Formula  Symmetry  Method  Result
K$_{3}$GdV$_{2}$O$_{8}$  P2$_{1}$/m, no. 11  DFT (r2SCAN)  rms displacement u$_{rms}$ of V along [100] at T = 298 K 0.085 Å; rms displacement u$_{rms}$ of V along [010] at T = 298 K 0.087 Å; V c-axis RMS displacement at 298 K 0.079 Å; rms displacement u$_{rms}$ of O along [100] at T = 298 K 0.134 Å; rms displacement u$_{rms}$ of O along [010] at T = 298 K 0.143 Å; O c-axis RMS displacement at 298 K 0.123 Å
Ag$_{2}$HgGeTe$_{3}$S  Cm, no. 8  r2SCAN+rVV10  rms displacement u$_{rms}$ of Ge along [100] at T = 298 K 0.134 Å; rms displacement u$_{rms}$ of Ge along [010] at T = 298 K 0.120 Å; Ge c-axis RMS displacement at 298 K 0.125 Å; rms displacement u$_{rms}$ of Te along [100] at T = 298 K 0.158 Å; rms displacement u$_{rms}$ of Te along [010] at T = 298 K 0.147 Å; Te c-axis RMS displacement at 298 K 0.146 Å
RbLiCl$_{2}$  Cmcm, no. 63  r2SCAN+rVV10  rms displacement u$_{rms}$ of Cl along [100] at T = 298 K 0.150 Å; rms displacement u$_{rms}$ of Cl along [010] at T = 298 K 0.152 Å; Cl c-axis RMS displacement at 298 K 0.185 Å
ScInTe3  Cmc21  r2SCAN+rVV10  rms displacement u$_{rms}$ of Te along [100] at T = 298 K 0.116 Å; rms displacement u$_{rms}$ of Te along [010] at T = 298 K 0.126 Å; Te c-axis RMS displacement at 298 K 0.124 Å